[r²SCAN] monoclinic HfO2 (P2_1/c), substitutional W on the Hf site (W_{Hf}) (remark: the spin is unsure): m_loc(W), q = -1, PAW-sphere projection = 0.91 Bohr magnetons
[r²SCAN] TaN(001)/a-SiO2/TaN(001) stack with 4.0 × 10¹⁴ cm⁻² of additional O (remark: one small model of the interface): ΔN_Bader/A of the electrode (positive for electrons gained) = -4.88 per nm²